First-principles data

- amorphous InGaZnO4 bearing 6.9 OH per nm², with adsorbed CHF3, 0.86 intact molecules per nm²: ωB97M-V//r2SCAN+rVV10 (remark: not checked against measurements; one small patch, and a learned potential made the glass; the surface is metastable, as it has a lower form) E_ads (negative for stable adsorption) -0.50 eV